DFT results

[r²SCAN+U+rVV10] PaTiCl6 (space group C2/m): Pa-site μ_spin magnitude (incl. SOC) = 0.92 μ_B, Ti-site μ_spin magnitude (incl. SOC) = 1.49 μ_B, total spin magnetization with SOC = 2.93 μB per formula unit
[DFT (r2SCAN)] L10 MnIr: Mn-site μ_spin magnitude (incl. SOC) = 3.41 μ_B